DFT results

GGA-PBEsol run on Al2PAs (R-3m) finished: elastic constant C13 = 34.66 GPa, elastic constant C33 = 157.8 GPa, elastic constant C44 = 30.59 GPa, Poisson's ratio (Hill average) = 0.273, Vickers hardness (empirical estimate) = 5.779 GPa, longitudinal speed of sound in a polycrystal = 6.425 km/s